Calculated properties

formula; symmetry; method; result
HfFe4Cu; F-43m; DFT (r2SCAN); "unscreened Drude plasma frequency ħω_p 3.56 eV; lowest volume plasmon energy Ep 10.68 eV; −ε1/ε2 at 633 nm 0.22; solar absorptance αs (opaque) 37 %; visible light transmittance of a 10 nm film 21 %; mean imaginary dielectric constant ε₂ due to interband transitions at wavelengths of 800 to 2500 nm 58"
Ba3Al2Si2; Immm; DFT (r2SCAN); "unscreened Drude plasma frequency ħω_p 2.08 eV; smallest principal Drude plasma energy ħω_p 0.61 eV; lowest volume plasmon energy Ep 0.67 eV; energy width of the transparent range above the plasmon 0.00 eV; solar absorptance αs (opaque) 60 %; visible light transmittance of a 10 nm film 34 %"
LaMgPd2Ga2; P-3m1; DFT (r2SCAN); "unscreened Drude plasma frequency ħω_p 4.72 eV; smallest principal Drude plasma energy ħω_p 3.74 eV; lowest volume plasmon energy Ep 13.10 eV; −ε1/ε2 at 633 nm 0.63; solar absorptance αs (opaque) 38 %; visible light transmittance of a 10 nm film 35 %"
Y3NiZn3Ge2; P-62m; DFT (r2SCAN); "unscreened Drude plasma frequency ħω_p 2.75 eV; lowest volume plasmon energy Ep 14.62 eV; solar absorptance αs (opaque) 49 %; visible light transmittance of a 10 nm film 21 %; spectral width of the hyperbolic regime 0.00 eV; mean imaginary dielectric constant ε₂ due to interband transitions at wavelengths of 800 to 2500 nm 24"
Mn2Fe; I4/mmm; DFT (r2SCAN); "unscreened Drude plasma frequency ħω_p 3.42 eV; smallest principal Drude plasma energy ħω_p 3.35 eV; lowest volume plasmon energy Ep 10.93 eV; −ε1/ε2 at 633 nm 0.47; solar absorptance αs (opaque) 39 %; visible light transmittance of a 10 nm film 27 %"
Sc3ZnC; Pm-3m; DFT (r2SCAN); "unscreened Drude plasma frequency ħω_p 2.38 eV; lowest volume plasmon energy Ep 13.77 eV; solar absorptance αs (opaque) 55 %; visible light transmittance of a 10 nm film 21 %; mean imaginary dielectric constant ε₂ due to interband transitions at wavelengths of 800 to 2500 nm 13"
CuAu2Zn; I4/mmm; DFT (r2SCAN); "unscreened Drude plasma frequency ħω_p 9.41 eV; −ε1/ε2 at 633 nm 8.0; solar absorptance αs (opaque) 16 %; visible light transmittance of a 10 nm film 58 %; spectral width of the hyperbolic regime 0.00 eV; mean imaginary dielectric constant ε₂ due to interband transitions at wavelengths of 800 to 2500 nm 8.9"
Zr2GeN; P6_3/mmc; DFT (r2SCAN); "unscreened Drude plasma frequency ħω_p 5.74 eV; smallest principal Drude plasma energy ħω_p 3.90 eV; lowest volume plasmon energy Ep 9.18 eV; solar absorptance αs (opaque) 38 %; visible light transmittance of a 10 nm film 24 %; spectral width of the hyperbolic regime 0.00 eV"
TiMo2NiP4; P-3m1; DFT (r2SCAN); "unscreened Drude plasma frequency ħω_p 2.63 eV; lowest volume plasmon energy Ep 21.50 eV; solar absorptance αs (opaque) 47 %; visible light transmittance of a 10 nm film 21 %; spectral width of the hyperbolic regime 0.00 eV; mean imaginary dielectric constant ε₂ due to interband transitions at wavelengths of 800 to 2500 nm 33"
NbRh6Sn; P4/mmm; DFT (r2SCAN); "unscreened Drude plasma frequency ħω_p 4.63 eV; smallest principal Drude plasma energy ħω_p 3.94 eV; lowest volume plasmon energy Ep 21.07 eV; solar absorptance αs (opaque) 34 %; visible light transmittance of a 10 nm film 10 %; spectral width of the hyperbolic regime 0.00 eV"
PtBiSb; P213; DFT (r2SCAN); "unscreened Drude plasma frequency ħω_p 2.27 eV; lowest volume plasmon energy Ep 16.42 eV; solar absorptance αs (opaque) 40 %; visible light transmittance of a 10 nm film 12 %; mean imaginary dielectric constant ε₂ due to interband transitions at wavelengths of 800 to 2500 nm 36"
La2Au4SnGe3; P-4m2; DFT (r2SCAN); "unscreened Drude plasma frequency ħω_p 4.00 eV; smallest principal Drude plasma energy ħω_p 3.20 eV; lowest volume plasmon energy Ep 12.67 eV; solar absorptance αs (opaque) 42 %; visible light transmittance of a 10 nm film 23 %; spectral width of the hyperbolic regime 0.00 eV"
Cu5Zn5Ga2; R-3m; DFT (r2SCAN); "unscreened Drude plasma frequency ħω_p 7.45 eV; smallest principal Drude plasma energy ħω_p 6.46 eV; lowest volume plasmon energy Ep 13.82 eV; −ε1/ε2 at 633 nm 0.24; solar absorptance αs (opaque) 29 %; visible light transmittance of a 10 nm film 19 %"
Y3Cu2Si3; Cmcm; DFT (r2SCAN); "unscreened Drude plasma frequency ħω_p 2.42 eV; smallest principal Drude plasma energy ħω_p 1.86 eV; lowest volume plasmon energy Ep 15.02 eV; solar absorptance αs (opaque) 50 %; visible light transmittance of a 10 nm film 32 %; spectral width of the hyperbolic regime 0.00 eV"
Ca3IrC4; C2/m; DFT (r2SCAN); "unscreened Drude plasma frequency ħω_p 2.63 eV; smallest principal Drude plasma energy ħω_p 1.31 eV; lowest volume plasmon energy Ep 1.08 eV; energy width of the transparent range above the plasmon 0.00 eV; solar absorptance αs (opaque) 65 %; visible light transmittance of a 10 nm film 47 %"
Li5Sr2Ag5; Pmmm; DFT (r2SCAN); "unscreened Drude plasma frequency ħω_p 4.66 eV; smallest principal Drude plasma energy ħω_p 4.14 eV; lowest volume plasmon energy Ep 4.18 eV; energy width of the transparent range above the plasmon 0.06 eV; −ε1/ε2 at 633 nm 2.1; solar absorptance αs (opaque) 20 %"
Mg5CuZn4; P4/mmm; DFT (r2SCAN); "unscreened Drude plasma frequency ħω_p 8.05 eV; smallest principal Drude plasma energy ħω_p 7.82 eV; lowest volume plasmon energy Ep 12.06 eV; −ε1/ε2 at 633 nm 3.1; solar absorptance αs (opaque) 14 %; visible light transmittance of a 10 nm film 24 %"
Zr3Pd12Al; P4/mmm; DFT (r2SCAN); "unscreened Drude plasma frequency ħω_p 2.53 eV; smallest principal Drude plasma energy ħω_p 1.74 eV; lowest volume plasmon energy Ep 9.36 eV; solar absorptance αs (opaque) 43 %; visible light transmittance of a 10 nm film 9 %; spectral width of the hyperbolic regime 0.00 eV"
As2TeSe6; C2/m; r2SCAN+rVV10; "unscreened Drude plasma frequency ħω_p 3.73 eV; smallest principal Drude plasma energy ħω_p 3.17 eV; lowest volume plasmon energy Ep 7.90 eV; solar absorptance αs (opaque) 57 %; visible light transmittance of a 10 nm film 24 %; spectral width of the hyperbolic regime 0.00 eV"
Eu2IrGa3; P6_3/mmc; DFT (r2SCAN); "unscreened Drude plasma frequency ħω_p 2.05 eV; smallest principal Drude plasma energy ħω_p 1.92 eV; lowest volume plasmon energy Ep 13.88 eV; solar absorptance αs (opaque) 47 %; visible light transmittance of a 10 nm film 26 %; spectral width of the hyperbolic regime 0.00 eV"
Ta3Al2; P4_132; DFT (r2SCAN); "unscreened Drude plasma frequency ħω_p 1.79 eV; lowest volume plasmon energy Ep 19.71 eV; solar absorptance αs (opaque) 42 %; visible light transmittance of a 10 nm film 17 %; mean imaginary dielectric constant ε₂ due to interband transitions at wavelengths of 800 to 2500 nm 39"
Ca2Ni3; Immm; DFT (r2SCAN); "unscreened Drude plasma frequency ħω_p 3.37 eV; smallest principal Drude plasma energy ħω_p 2.61 eV; lowest volume plasmon energy Ep 6.55 eV; −ε1/ε2 at 633 nm 0.08; solar absorptance αs (opaque) 44 %; visible light transmittance of a 10 nm film 30 %"
α-MgPd3; I4/mmm; DFT (r2SCAN); "unscreened Drude plasma frequency ħω_p 4.38 eV; smallest principal Drude plasma energy ħω_p 3.48 eV; −ε1/ε2 at 633 nm 0.42; solar absorptance αs (opaque) 34 %; visible light transmittance of a 10 nm film 24 %; spectral width of the hyperbolic regime 0.00 eV"
Ba2PdO2F2; I4/mmm; DFT (r2SCAN); "unscreened Drude plasma frequency ħω_p 2.04 eV; smallest principal Drude plasma energy ħω_p 0.02 eV; lowest volume plasmon energy Ep 1.00 eV; interband absorption onset energy 1.13 eV; energy width of the transparent range above the plasmon 0.13 eV; solar absorptance αs (opaque) 82 %"